DFT results

HSE predicts that Mo₂TeO₈ (P3̄m1) has a calculated direct band gap of 3.62 eV.